MS1 run on YZrZn2 [P4/mmm] finished: average DOS within approximately ±0.2 eV of the Fermi level = 0.749 states/eV per atom, Fermi-surface average of vF = 2.682 10⁵ m/s
DFT (PBEsol) run on Re3SnGe2 [P6/mmm] finished: elastic constant C44 = 60.96 GPa, ν (Hill average) = 0.348, longitudinal acoustic velocity (polycrystalline average) = 4.754 km/s, polycrystalline shear wave velocity = 2.295 km/s, θD from elastic constants = 293.5 K
DFT-LDA run on VPtS2Se2 [P3m1] finished: volume per atom = 18 Å^3/atom
HSE06 hybrid DFT run on MoSi2-type Ti2Pd, -1.5% biaxial strain in the (110) plane (remark: without LO-TO splitting) finished: ω_max(Γ) = 333 1/cm